ordered Cs₀.₅K₁.₅AgSb [No. 6] was studied in HSE06 hybrid DFT, where its calculated bandgap energy equals 1.6 eV.

Within HSE12, Fr₂WOCl₅ [No. 107] is found to have a calculated bandgap energy of 0.0 eV.

Ba₂SeH₂ [No. 164] (at p = 8 GPa) was studied in DD-r²SCANH, where its calculated bandgap energy equals 3.5 eV.

Rb₂AsOF₅ [No. 107] ((110) biaxial strain, ε_∥ = +1%, ε_⊥ = 0) was studied in DFT (PBEsol), where its calculated bandgap energy equals 3.5 eV.